Formula; Symmetry; System; Method; Result
Cd2MgSe3; Cmc21, orthorhombic; -1% equibiaxial strain in (001); HSE; lowest optical phonon at the zone centre (negative if imaginary) 39.70 cm⁻¹
PbHgTeSe; Cm; -; GGA-PBEsol; electron effective mass 0.58 electron masses
MgIr2Sn2; P-3m1; -; vdW-DF-cx; density of states within about 0.2 eV of the Fermi level 0.400 states/eV per atom
RbLiO2; P63/mmc; -; LDA; volume 13.2 Å³ per atom